First-principles data

Q: What does transition-state theory on HSE06-D3(BJ)//r2SCAN+rVV10 give for the reaction HfCl4 → HfCl3* + Cl* at a full inhibitor layer of butanethiol (bound by BuSH → C4H9S* + H*; 0.7 per nm²) on dried amorphous SiO2, with strained, exposed Si and 1.4 free OH per nm² (1.45 nm² cell, gas at 10 Pa) (remark: not checked against measurements; from a constrained structure, not a true saddle; one patch of a glass that a learned potential made; the slab has a lower form; with estimated vibrations)?
A: The log10[k(250 °C)/s⁻¹] for the adsorbed precursor state reacting is 12.1.